DFT (PBEsol) gives bismuth phosphide (Bi4P) [I4/mmm] (remark: doubtful: the k-mesh, or the interpolation on it, may be too coarse) a N(E) within ~0.2 eV of E_F of 0.591 states/eV per atom.

AM05 gives CaCuAlSb2 [P3m1] (+1.5% biaxial strain in the (0001) plane) a N(E) within ~0.2 eV of E_F of 0.098 states/eV per atom.

r2SCAN meta-GGA predicts that intermetallic AgCu2Ga [F-43m] (in the AgCu2Al lattice) has a N(E) within ~0.2 eV of E_F of 0.253 states/eV per atom and a mean Fermi speed of 12.82 10⁵ m/s.

AM05 gives TaNbCN [Pmm2] a N(E) within ~0.2 eV of E_F of 0.524 states/eV per atom.

WC predicts that PdAuSn8 [C222] (+1.5% biaxial strain in the (001) plane, other dimensions held) (remark: doubtful) has a N(E) within ~0.2 eV of E_F of 0.436 states/eV per atom.

r2SCAN meta-GGA predicts that niobium tungsten silicide (NbWSi2) [Pmmm] (under 3 GPa) has a N(E) within ~0.2 eV of E_F of 0.521 states/eV per atom and a mean Fermi speed of 6.869 10⁵ m/s.

DFT (PBE) gives iridium platinum silicide (IrPtSi2) [P21/m] (biaxially strained by -0.75% in the (001) plane) a N(E) within ~0.2 eV of E_F of 0.134 states/eV per atom, a strain energy of 1.927 meV per atom and a mean in-plane normal stress in the tension-positive convention of -2.750 GPa.

r2SCAN meta-GGA gives Ag [R-3m] (+3% uniaxial strain along [1-100], other dimensions held) a N(E) within ~0.2 eV of E_F of 0.270 states/eV per atom, a mean Fermi speed of 13.95 10⁵ m/s and an applied uniaxial stress (σ > 0 for tension) of 3.759 GPa.

DFT (PBEsol) gives tungsten titanium oxide (WTiO4) [Imm2] (biaxially strained by +1.2% in the (001) plane) a N(E) within ~0.2 eV of E_F of 0.293 states/eV per atom, a strain energy of 3.002 meV per atom and a mean in-plane normal stress in the tension-positive convention of 2.437 GPa.

DFT (PBEsol) predicts that ScNbGe2Te2 [P4mm] has a N(E) within ~0.2 eV of E_F of 0.364 states/eV per atom.

r2SCAN+rVV10 predicts that intermetallic AuAgSn3 [C2] (applied [001]–[010] shear of +3.6%) has a N(E) within ~0.2 eV of E_F of 0.350 states/eV per atom.

r2SCAN meta-GGA predicts that Ti [P6/mmm] (remark: doubtful: the average over energy may be far from the value at the Fermi level itself, and can even change the other way) has a N(E) within ~0.2 eV of E_F of 0.798 states/eV per atom.

SCAN predicts that orthorhombic NiGe [Pnma] (+1.12% shear strain between [001] and [010]) (remark: doubtful: the k-mesh, or the interpolation on it, may be too coarse) has a N(E) within ~0.2 eV of E_F of 0.285 states/eV per atom.

vdW-DF2 gives tin rhenium sulfide (SnReS4) [P3m1] (under 0.5 GPa) a N(E) within ~0.2 eV of E_F of 0.433 states/eV per atom, a spin polarisation of the electronic states near the Fermi level of 69.71 % and a largest on-site spin moment of 0.741 μ_B.

PBE+rVV10L gives intermetallic FeCu4 [R-3m] a N(E) within ~0.2 eV of E_F of 0.520 states/eV per atom, a spin polarisation of the electronic states near the Fermi level of -36.39 % and a largest on-site spin moment of 2.536 μ_B.

DFT (PBEsol) gives Ti6GaBSb [P-6] (under 4 GPa) a N(E) within ~0.2 eV of E_F of 0.658 states/eV per atom.